Calculated properties

[PBEsol ΔSCF on r2SCAN+rVV10 geometries] Si(100)-(2×1), with one Cl on each dimer atom, I atom (bonded to Si of the surface) of reacted SiH2I2 (split into ClH2ISi (with Cl from the slab, with no bond to the surface) and I (on Si)), coverage 0.85 per nm² (remark: its lab check passed, but had no case like this; other products may be lower): I 3d5/2 core-level binding energy (CLBE, from the surface's pre-adsorption vacuum level, aligned to one measured peak) = 624.95 eV
[DFT (PBEsol)] rock salt tantalum(IV) carbide, Cl_C (remark: not checked against measurements): relaxation volume = 11.1 Å3, biaxial strain coefficient of the formation energy, (001) plane, tensile strain positive = -397 meV/%, formation energy change per unit tensile strain under [100] uniaxial stress = -171 meV/%
[rev-vdW-DF2] splitting of chemisorbed SiBrI₃ into adsorbed SiBrI₂ and an iodine adatom on Si-terminated C54-type TiSi₂(111) (remark: this method missed its lab check): ETS − EIS, with the adsorbed reactant as initial state = 0.10 eV, transition-state level on the energy profile, with the gas-phase reactant as zero = -0.65 eV
[PBEsol ΔSCF on r2SCAN+rVV10 geometries] a-SiO₂ (4.1 OH/nm²), Si atom (in C7H18NSi, which has no bond to the surface; bonded to N and 3 C) of reacted trimethyl(pyrrolidino)silane (turned into C7H18NSi (with H from the slab, with no bond to the surface)), adsorbate coverage of 0.69 per nm² (remark: its lab check passed, but had no case like this; one small patch, and a learned potential made the glass; the surface is metastable, as it has a lower form; other products may be lower): Si 2p3/2 core-level binding energy (CLBE, from the surface's pre-adsorption vacuum level, aligned to one measured peak) = 106.98 eV, ΔBE(Si 2p3/2) vs. the substrate peak = -1.61 eV
[HSE06-D3(BJ)//r2SCAN+rVV10] clean GaAs(110) surface, reaction Zn(CH3)2(g) → ZnCH3* + CH3* (dissociative adsorption; ZnCH3 goes to the As atom and CH3 to the Ga atom) at two top atoms that surface each other across a trough (bare Ga and bare As), 1.35 nm² slab cell (remark: r2SCAN+rVV10 missed its lab check on barriers): energy barrier measured from the adsorbed state = 0.03 eV, ETS − E(separated reactants) = -0.79 eV, activation energy of the reverse reaction = 0.26 eV, overall energy barrier (largest rise from any state to a later one) = 0.03 eV
[a mean-field microkinetic model on rev-vdW-DF2 (worse than guessing on published processes)] ABC-type thermal ALD of Ir on Ir(111) (A = IrH(CO)₄, B = O₂, C = CH₃OH), doses: 10 Pa for 2 s then 100 Pa for 10 s then 100 Pa for 10 s, with 5 s purges (remark: this model missed its lab check; the model has no sink for the precursor's carbon, so any that stays limits growth; unlimited, CVD-like growth from an endless supply of gas, with solid C favoured): net Ir atom uptake per ALD cycle at 100 °C = 4.8 atoms/nm², net Ir atom uptake per ALD cycle at 200 °C = 1800 atoms/nm², net Ir atom uptake per ALD cycle at 300 °C = 110000 atoms/nm²
[DFT (PBEsol)] a 5-atom Ti cluster on bare α-Al2O3(0001), unreacted with the surface (remark: the same calculation in r2SCAN+rVV10 missed its lab check; a much lower form may have been missed): energy of the heaped or upright form less the flat-lying form = 0.65 eV
[RPBE//rev-vdW-DF2] SiH₃CH₃ on the Sc/Si-terminated ScSi(010) surface (c < a < b setting) (remark: the same calculation in rev-vdW-DF2 missed its lab check on binding energies): ΔG of adsorption at 200 °C and a pressure of 10 Pa, harmonic adsorbate model = 0.65 eV, ΔG of adsorption at 300 °C and a pressure of 10 Pa, harmonic adsorbate model = 0.89 eV, ΔG of adsorption at 400 °C and a pressure of 10 Pa, harmonic adsorbate model = 1.12 eV
[r2SCAN+rVV10] polar orthorhombic ZrO₂ (space group Pca2₁), biaxial strain -3% in the (001) film plane, domain-wall-free polarization switching through the t-phase (remark: this method missed its lab check; real films switch at far lower fields): intrinsic coercive field from max. dE/dP along the path, forward switching = 12.6 MV/cm, intrinsic switching field from the maximum slope of the energy path, backward = 12.7 MV/cm
[r2SCAN+rVV10] wurtzite Al0.75Sc0.25N with P on 4.17% of the anion sites, stress-free, one quasi-random Al36Sc12P2N46 cell: P effective coordination number = 4.2, average bond length of P = 2.341 Å
[ωB97M-V//r2SCAN+rVV10] amorphous Si₃N₄ with surface densities of 4.3 NH₂ and 4.3 NH per nm², reaction N-H* + HfCpCl3 → N-HfCl3* + CpH (HfCpCl3 = trichloro(cyclopentadienyl)hafnium), lateral cell area: 1.16 nm² (remark: r2SCAN+rVV10 missed its lab check on barriers; its edge-sharing tetrahedra may be unusually reactive; one patch of a glass that a learned potential made; the slab has a lower form): reaction barrier from the adsorbed state = 2.08 eV, energy of the transition state with respect to the separated reactants = 0.43 eV
[DFT (r2SCAN)] amorphous 4:2:3 indium-gallium-zinc oxide, O atom (bonded to 1 In and 1 Ga; 3.89 Å from the defect) at an O vacancy (charge +2; the missing O was bonded to 2 In and 2 Ga; nearest metals Ga at 2.3 Å, In at 2.3 Å, Ga at 2.6 Å, In at 2.6 Å and In at 3.4 Å) (remark: not checked against measurements; a learned potential made the glass; without the cell's charged background, about 0.2 eV higher per unit of positive charge; with the core hole its sign may differ): initial-state oxygen 1s core-electron binding energy minus its mean value in the film without defects = -1.31 eV, defect-induced initial-state shift in the O 1s binding energy of the same atom = -0.03 eV